DFT results

wurtzite Al0.75Sc0.25N alloyed with Ca and Hf at 8.33% and 8.33% of the cation sites, respectively, no applied stress, one SQS realization with cell contents Al28Sc12Hf4Ca4N48
functional: DFT-PBEsol
longitudinal sound speed along c at open circuit: 7.43 km/s

OH-terminated α-cristobalite SiO2(101) bearing 4.9 single Si–OH groups per square nanometer, N atom (in C2H8NSi; bonded to 2 C and Si; accepting an H bond from O) of the adsorbed product of the step O-SiH(NMe2)2* → O-SiH2(NMe2)* + MeN=CH2 (earlier: SiH(NMe2)3 binds at O-H and loses NMe2 as HNMe2), adsorbate coverage of 0.61 per nm²
functional: r2SCAN on r2SCAN+rVV10 geometries
remark: the product may have lower forms
Bader charge of N (ground state): -1.52 e
Bader charge of N (with the core hole, counting its charge): -1.33 e
adsorbate's gain of Bader electrons with the core hole (which overstates the charge transfer): 0.13

Cl⁻ formation from gaseous TaH2Cl by electron-induced ion-pair dissociation, leaving TaH2⁺
functional: ωB97M-V//ωB97X-D3(BJ)
remark: not checked against measurements
thermochemical threshold energy at 0 K: 9.03 eV

bare cobalt(0001), reaction [C2H5O]* + MoO2Cl2 → Cl* + [C2H5O]MoO2Cl at a full inhibitor layer of ethanol (bound by EtOH → C2H5O* + ½ H2; 5.4 per nm²), lateral cell area: 1.47 nm²
functional: optB88-vdW//r2SCAN+rVV10
remark: not checked against measurements
reaction energy (from the separated reactants to the adsorbed products): -1.53 eV

a-InGaZnO (In:Ga:Zn = 1:1:2), O atom (bonded to 2 In and 2 Zn at 1.95 to 2.27 Å), non-defective cell, melt-quench realization 4
functional: LAK on r2SCAN geometries
remark: such values missed their lab check; a learned potential made the glass
quadrupole coupling C_Q of ¹⁷O: 2.39 MHz

electron-impact ion-pair formation from gas-phase Ir(O2CH)3 yielding Ir(O2CH)2⁺ and O2CH⁻
functional: PBE0-D3(BJ)//ωB97X-D3(BJ)
remark: not checked against measurements
thermochemical threshold energy at 0 K: 8.49 eV

a-Al2O3 with a surface OH coverage of 7.2 per nm², reaction [C2H5O]* + Mo(NtBu)2(NMe2)2 → NMe2* + [C2H5O]Mo(NtBu)2(NMe2) (Mo(NtBu)2(NMe2)2 = bis(tert-butylimido)bis(dimethylamido)molybdenum) at a full inhibitor layer of ethanol (bound by EtOH + OH* → C2H5O* + H2O; 5.4 per nm²), lateral cell area: 1.11 nm²
functional: r2SCAN+rVV10
remark: not checked against measurements; one patch of a glass that a learned potential made; the slab has a lower form
reaction energy (from the separated reactants to the separated products): 1.37 eV

gas-phase dissociative ionization e⁻ + MgEt2 → MgEt + C2H5⁺ + 2 e⁻
functional: PBE0-D3(BJ)//ωB97X-D3(BJ)
remark: not checked against measurements
thermochemical threshold energy at 0 K: 10.31 eV

P42/nmc tetragonal Hf0.5Zr0.5O2, La on 12.5% of cation sites, compensating O vacancies on 3.12% of O sites, polar-phase (111) in-plane lattice, ε_∥ = 0%, this phase in its lowest-energy epitaxial orientation, single quasirandom Hf14Zr14La4O62 supercell
functional: r2SCAN+rVV10
remark: this method missed its lab check; the tetragonal cell is distorted, and is tetragonal only on average
mean static permittivity (at fixed strain): 31.2
static permittivity normal to the film (at fixed strain, with its fourfold axis at about 55° to the film's normal): 27.4
lowest principal static permittivity (at fixed strain): 26.5
middle principal static permittivity (at fixed strain): 30.3
highest principal static permittivity (at fixed strain): 36.7

SiH3CH3 adsorbed on Si-terminated MnP-type RhSi(011) (axes b < a < c)
functional: r2SCAN+rVV10//rev-vdW-DF2
remark: the same calculation in rev-vdW-DF2 missed its lab check
adsorption energy (negative if bound): -0.58 eV
formation energy (against CH4(g), SiH4(g) and H2(g)): -0.33 eV

a free-standing (001) film of 6 cation layers cut from anatase (I41/amd) TiO2, 2×2 cell, with 3 × (O replaced by NH) on each face per 57 Å² cell
functional: PBEsol on r2SCAN+rVV10 geometries
remark: not checked against measurements; these methods wrongly put other TiO2 phases below rutile
energy relative to the bulk rutile (P42/mnm) phase and free NH3 and H2O at 0 K: 450.3 meV per cation
energy of the crystal that it was cut from relative to the bulk rutile (P42/mnm) phase: -63.4 meV per cation

IrSi (Pnma), interstitial N, most stable site, N next to 1 Si and 3 Ir, N taken from NH3 with release of H2
functional: RPBE on rescaled r2SCAN geometries
remark: not checked against measurements
solution energy (without zero-point energy): 2.93 eV
solution energy (with zero-point energy from r2SCAN): 2.54 eV